Calculated properties

C28H26Cl6N4Pt (space group P-1) was studied in r²SCAN+rVV10 shifted to the HSE06 gap, where its refractive index at 589 nm in a direction 41° from the a axis equals 1.72, its principal refractive index at 589 nm approximately along b* equals 2.07 and its 589 nm refractive index for polarization 16° off the c-axis equals 2.22. Within r²SCAN+U+rVV10 shifted to the HSE06 gap, ordered TiI1.5Cl1.5 (space group Pm) is found to have a refractive index at 589 nm in a direction 19° from the a axis of 2.12, a 589 nm refractive index for polarization 46° off the c-axis of 2.37 and a refractive index at 589 nm for light polarized along b of 2.48. Ca5Ge2P6 (space group Pbam) was studied in r²SCAN shifted to the HSE06 gap, where its refractive index na at 589 nm equals 3.56, its refractive index at 589 nm for light polarized along b equals 3.61 and its refractive index for 589 nm light polarised parallel to the c-axis equals 3.38. Li3EuMnN3 (space group R-3) was studied in r²SCAN shifted to the HSE06 gap, where its index of refraction at 589 nm for light polarized perpendicular to the c-axis equals 1.46 and its refractive index for 589 nm light polarised parallel to the c-axis equals 2.43. KNaTcBr6 (space group P-31c) was studied in r²SCAN+rVV10 shifted to the HSE06 gap, where its index of refraction at 589 nm for light polarized perpendicular to the c-axis equals 2.07 and its refractive index for 589 nm light polarised parallel to the c-axis equals 2.08. Within r²SCAN shifted to the HSE06 gap, Ba2Ag8Se7 (space group Pmn21) is found to have a refractive index na at 589 nm of 3.42, a refractive index at 589 nm for light polarized along b of 3.95 and a refractive index for 589 nm light polarised parallel to the c-axis of 3.37. InPO3 (space group P-421c) was studied in r²SCAN+rVV10 shifted to the HSE06 gap, where its index of refraction at 589 nm for light polarized perpendicular to the c-axis equals 2.09 and its refractive index for 589 nm light polarised parallel to the c-axis equals 2.04. Within r²SCAN+U shifted to the HSE06 gap, Ni3Cr10O18 (space group P-3) is found to have an index of refraction at 589 nm for light polarized perpendicular to the c-axis of 2.29 and a refractive index for 589 nm light polarised parallel to the c-axis of 2.37. BaLa2S4 (space group Cmcm) was studied in r²SCAN+rVV10 shifted to the HSE06 gap, where its refractive index na at 589 nm equals 2.47, its refractive index at 589 nm for light polarized along b equals 2.45 and its refractive index for 589 nm light polarised parallel to the c-axis equals 2.42. Within r²SCAN shifted to the HSE06 gap, SrCuO2(O2) (space group P-1) is found to have a 589 nm refractive index for polarization 44° off the c-axis of 2.15, a principal refractive index at 589 nm approximately along b* of 2.31 and a refractive index at 589 nm in a direction 42° from the a axis of 2.85. Within r²SCAN shifted to the HSE06 gap, Li4PbO4 (space group Cmcm) is found to have a refractive index na at 589 nm of 2.07, a refractive index at 589 nm for light polarized along b of 1.97 and a refractive index for 589 nm light polarised parallel to the c-axis of 2.01. NiBrCl2 (space group P-1) was studied in r²SCAN+U+rVV10 shifted to the HSE06 gap, where its n(589 nm) nearly ⊥ ab equals 1.82, its n (λ = 589 nm, E nearly ⊥ bc) equals 1.94 and its refractive index at 589 nm for light polarized at 6° to b equals 2.16. Within r²SCAN+rVV10 shifted to the HSE06 gap, Cm2GeCl2 (space group P-3m1) is found to have an index of refraction at 589 nm for light polarized perpendicular to the c-axis of 2.11 and a refractive index for 589 nm light polarised parallel to the c-axis of 3.48. AgCd2GaSe2S2 (space group Cm) was studied in r²SCAN+rVV10 shifted to the HSE06 gap, where its refractive index at 589 nm for light polarized along b equals 2.39, its 589 nm refractive index for polarization 18° off the c-axis equals 2.66 and its refractive index at 589 nm in a direction 43° from the a axis equals 2.68. Within r²SCAN+rVV10 shifted to the HSE06 gap, Tl2BeSiTe4 (space group I-42m) is found to have an index of refraction at 589 nm for light polarized perpendicular to the c-axis of 3.91 and a refractive index for 589 nm light polarised parallel to the c-axis of 4.30. Within r²SCAN+rVV10 shifted to the HSE06 gap, Cs2AgCl3 (space group Pnma) is found to have a refractive index na at 589 nm of 1.71, a refractive index at 589 nm for light polarized along b of 1.73 and a refractive index for 589 nm light polarised parallel to the c-axis of 1.71.